We ran DFT-r2SCAN on an ordered substitutional alloy with Mn occupying 1/8 of the Ga sites in gallium arsenide (GaAs) (F4̄3m) (neutral Ga7MnAs8 cell of symmetry F-43m) and found that its average cell edge a reduced to the host unit cell is 5.678 Å and its Mn magnetic moment is 3.85 μ_B.